When Sn at the coincidence-site interface formed by Ru(0001) and WC-structure TaN(0001) with Ta termination (1 solute per 1.01 nm², 16:13 surface unit cell match, twist angle 13.9°, TaN strain 2.2% and 2.2%) is calculated with RPBE (remark: the same calculation in r2SCAN missed its lab check; an idealized interface, with no sites tried inside the TaN; the conductor would break within itself first), the Rice-Wang change in the work of separation per solute atom (negative if embrittling) (solute on the Ru fracture surface) is -1.95 eV. When the boron–beryllium complex (B_Si–Be_Si) in 4H-SiC (space group P63mc, #186) (4H polytype, charge -1, C1 symmetry, local vibrational mode: the 3rd highest of 3, mostly of atoms other than the defect's B and Be, in a phonon gap) is calculated with DFT-r2SCAN (remark: its lab check passed, but had no case like this), the isotope shift of the harmonic wavenumber (¹³C in place of ¹²C at a C 1.80 Å from the defect's Be) is -10.6 cm-1. We ran DFT-HSE06 on the carbon–titanium complex (C_O–Ti_Hf) in m-HfO2 (charge +1, spin 1/2, on the O site with 3 Hf at a mean 2.08 Å, about C1 symmetry, nucleus: C with 1 O at 1.39 Å, 1 Ti at 1.96 Å and 2 Hf at 2.36 to 2.68 Å, part of the defect and with the most spin) (remark: this charge is never the stable one) and found that its isotropic ¹³C hyperfine coupling a is 63.3 MHz, its axial ¹³C hyperfine coupling b (A∥ = a + 2b) is 54.7 MHz, its net spin on the atom (in its Voronoi cell) is 0.615 electrons, its net s spin on the atom (in its PAW sphere) is 0.019 electrons and its net p spin on the atom (in its PAW sphere) is 0.305 electrons. We ran PBE0-D3(BJ)//ωB97X-D3(BJ) on the gas-phase dissociative electron attachment e⁻ + CrCp(CO)(NO) → Cr(CO)(NO)⁻ + Cp (remark: not checked against measurements; a ground state's spin is unsure) and found that its thermochemical threshold energy at 0 K is 2.62 eV.